DFT results

the gas-phase oxidative addition Rh(CH2CHCH2)(CO)2 + H2O → RhH(CH2CHCH2)(OH)(CO)2
functional: PBE0-D3(BJ)//ωB97X-D3(BJ)
remark: the same calculation in ωB97M-V missed its lab check on activation energies
H(TS) − H(separated reactants) at 298 K on the singlet (S = 0) surface: 173.9 kJ/mol

gas-phase reaction Al(CH3)2Br → Al(CH2)Br + CH4
functional: r2SCAN+rVV10//PBE0-D3(BJ)
remark: the same calculation in ωB97M-V missed its lab check on main-group barriers
activation enthalpy at 298 K (one step): 315.6 kJ/mol

gas-phase reaction HfCl3(OEt) → HfHCl3 + MeCHO
functional: ωB97M(2)//PBE0-D3(BJ)
remark: not checked against measurements; the saddle lies below the separated products
enthalpy of activation at 298 K (one step): 215.2 kJ/mol

the gas-phase reaction HfCp2Me2 + HF → HfCp2MeF + CH4
functional: r2SCAN-D4//PBE0-D3(BJ)
remark: not checked against measurements; the reactants first form a complex; the barrier from the reactants' complex may be much higher
one-step barrier height in enthalpy at 298 K with respect to the free reactants: -10.2 kJ/mol

gas-phase reaction In(OiPr) → In(OH) + propene
functional: ωB97M-V//PBE0-D3(BJ)
remark: not checked against measurements
enthalpy of activation at 298 K (one step): 257.2 kJ/mol
one-step activation free energy at 298 K and 1 bar: 257 kJ/mol
one-step activation free energy at 500 K and 1 bar: 257 kJ/mol
one-step activation free energy at 700 K and 1 bar: 256 kJ/mol

the gas-phase protolysis MoOCl4 + CH3OH → MoO(CH3O)Cl3 + HCl
functional: PBE0-D3(BJ)//ωB97X-D3(BJ)
remark: the same calculation in ωB97M-V missed its lab check on activation energies
H(TS) − H(separated reactants) at 298 K on the singlet (S = 0) surface: -0.3 kJ/mol

gas-phase reaction SnEtCl3 → SnHCl3 + C2H4
functional: ωB97M(2)//PBE0-D3(BJ)
remark: not checked against measurements
enthalpy of activation at 298 K (one step): 318.2 kJ/mol

gas-phase reaction Ru(tmm)(CO)2 + Si(OOH)(OSiH3)3 → RuH(OOSi(OSiH3)3)(tmm)(CO)2, second reactant: a molecular model of a hydroperoxide; surface modeled: silica; tmm: trimethylenemethane
functional: ωB97M-V//ωB97X-D3(BJ)
remark: not checked against measurements
H(TS) − H(separated reactants) at 298 K on the singlet (S = 0) surface: 52.0 kJ/mol

gas-phase reaction Nb(NEtMe)5 → NbH(NEtMe)4 + MeN=CHMe
functional: ωB97M-V//PBE0-D3(BJ)
remark: not checked against measurements
enthalpy of activation at 298 K (one step): 136.3 kJ/mol
one-step activation free energy at 298 K and 1 bar: 138 kJ/mol
one-step activation free energy at 500 K and 1 bar: 138 kJ/mol
one-step activation free energy at 700 K and 1 bar: 138 kJ/mol

the gas-phase reaction GeEt4 + H2S → GeEt3(SH) + C2H6
functional: PBE0-D3(BJ)
remark: not checked against measurements; the barrier from the reactants' complex may be much higher
one-step barrier height in enthalpy at 298 K with respect to the free reactants: 177.1 kJ/mol
entropy of the transition state relative to the separated reactants at 298 K and 1 bar, single step: -145 J/(mol K)

gas-phase reaction ZnCl(NEtMe) → ZnHCl + MeN=CHMe
functional: PBE0-D3(BJ)
remark: not checked against measurements
enthalpy of activation at 298 K (one step): 170.3 kJ/mol
single-step entropy of the transition state relative to the reactants at 298 K and 1 bar: -5 J/(mol K)

the gas-phase ligand exchange CrO2Cl2 + AlH3 → CrH(O)2Cl + AlH2Cl
functional: CCSD(T)//ωB97X-D3(BJ)
remark: not checked against measurements; its basis overbinds saddles with such heavy atoms, so the barrier is probably too low
H(TS) − H(separated reactants) at 298 K on the singlet (S = 0) surface: -15.7 kJ/mol

protonolysis channel of the gas-phase Rh(CH₂CHCH₂)₃ + (CH₃)₃CNH₂ reaction leading to Rh((CH₃)₃CNH)(CH₂CHCH₂)₂ + CH₃CHCH₂
functional: ωB97M-V//ωB97X-D3(BJ)
remark: this method missed its lab check on activation energies
H(TS) − H(separated reactants) at 298 K on the singlet (S = 0) surface: 87.9 kJ/mol

gas-phase reaction RhF3 + NH3 → RhF2(NH2) + HF
functional: ωB97M(2)//ωB97M-V
remark: not checked against measurements; the saddle lies below the separated products; the reactants first form a complex; the barrier from the reactants' complex may be much higher
one-step barrier height in enthalpy at 298 K with respect to the free reactants: -59.3 kJ/mol

the gas-phase reaction Ti(iPr)Cl3 → TiHCl3 + propene
functional: r2SCAN-D4//PBE0-D3(BJ)
remark: not checked against measurements; the saddle lies below the separated products
enthalpy of activation at 298 K (one step): 133.8 kJ/mol

gas-phase reaction GeH3Ph → GeH2 + C6H6
functional: ωB97M(2)//PBE0-D3(BJ)
remark: not checked against measurements
enthalpy of activation at 298 K (one step): 242.9 kJ/mol

gas-phase abstraction Al(CH3CH(CH3)O)(CH3)2 + CH3 → Al(CH3C(CH3)O)(CH3)2 + CH4
functional: ωB97M-V//ωB97X-D3(BJ)
remark: this method missed its lab check on activation energies
298 K activation enthalpy for the doublet channel measured from the separated-reactant asymptote: 29.4 kJ/mol

homogeneous gas reaction in which TaCl₅ and Si₂H₆ swap ligands to yield TaHCl₄ and SiH₃SiH₂Cl
functional: CCSD(T)//ωB97X-D3(BJ)
remark: not checked against measurements; its basis overbinds saddles with such heavy atoms, so the barrier is probably too low
H(TS) − H(separated reactants) at 298 K on the singlet (S = 0) surface: 75.2 kJ/mol

gas-phase reaction Mo(CH2CHCH2)4 → Mo(CH2CHCH2)2 + CH2CHCH2CH2CHCH2
functional: ωB97M-V//PBE0-D3(BJ)
remark: this method missed its lab check on main-group barriers; the saddle lies below the separated products; the products need a change of spin
activation enthalpy at 298 K (one step): 135.3 kJ/mol

the gas-phase reaction CaEt2 → CaHEt + C2H4
functional: r2SCAN-D4//PBE0-D3(BJ)
remark: not checked against measurements; the saddle lies below the separated products
enthalpy of activation at 298 K (one step): 67.0 kJ/mol

the gas-phase reaction Rh(acac)3 + H2O → Rh(OH)(acac)2 + Hacac, acac: acetylacetonato
functional: ωB97M(2)//PBE0-D3(BJ)
remark: not checked against measurements; the saddle lies below the separated products; a lower saddle may have been missed; the barrier from the reactants' complex may be much higher
one-step barrier height in enthalpy at 298 K with respect to the free reactants: 107.6 kJ/mol

gas-phase reaction Ru(chd)(CO)2 + Si(OH)(OSiH3)3 → RuH(OSi(OSiH3)3)(chd)(CO)2, second reactant: a molecular model of a lone silanol; surface modeled: silica; chd: 1,3-cyclohexadiene
functional: PW6B95-D3(BJ)//ωB97X-D3(BJ)
remark: not checked against measurements; part of the path wasn't followed, so the barrier may be higher
H(TS) − H(separated reactants) at 298 K on the singlet (S = 0) surface: 65.4 kJ/mol

gas-phase reaction PH3 + HF → PH2F + H2
functional: ωB97M(2)//PBE0-D3(BJ)
remark: not checked against measurements; the barrier from the reactants' complex may be much higher
one-step barrier height in enthalpy at 298 K with respect to the free reactants: 263.9 kJ/mol

the gas-phase reaction MoOCl4 + Si(OH)(OSiH3)3 → MoO(OH)Cl3 + SiCl(OSiH3)3, second reactant: a molecular model of a lone silanol; surface modeled: silica
functional: ωB97M-V//ωB97X-D3(BJ)
remark: not checked against measurements
H(TS) − H(separated reactants) at 298 K on the singlet (S = 0) surface: 47.8 kJ/mol